We ran revPBE on ZrNbCN (P4mm, No. 99) and found that its DOS within ~0.4 eV of EF is 0.380 states/eV per atom.

When Re₄SSe₅Te₂ (Pm, No. 6) is calculated with r2SCAN+rVV10, the DOS within ~0.4 eV of EF is 0.267 states/eV per atom.

When AgPd6AuSn4 (C2/m) (-2% biaxial strain in the (001) plane) is calculated with PBEsol, the DOS within ~0.4 eV of EF is 0.350 states/eV per atom, the strain energy is 4.095 meV/atom and the average in-plane normal stress (+ tensile, − compressive) is -1.708 GPa.

When Ge₂Si₅C₅ (P3m1, No. 156) (under 1 GPa pressure) is calculated with r²SCAN, the DOS within ~0.4 eV of EF is 0.197 states/eV per atom.